formula & case & method & remark & result \\
\hline
clean (110) facet of RuO$_2$ & ordered monolayer of the phosphonic acid C12H27O3P (R-PO(OH)2 → RPO3H* + H*, R = dodecyl, H* on a surface anion), 2.55 molecules per nm², 1 per cell & r2SCAN+rVV10 on rev-vdW-DF2 geometries & this kind of calculation missed its lab check; r2SCAN+rVV10's magnetism here may be an artefact; such changes were mostly too negative; without spin, though the layer may be magnetic & change in work function on coating -0.87 eV \\
diffusion of the pair of substitutional Sb and a vacancy on Si sites along the (211) twin boundary in C11b WSi2 & - & r2SCAN meta-GGA & not checked against measurements & segregation energy from the same defect in bulk WSi2 (negative if bound) -1.47 eV \\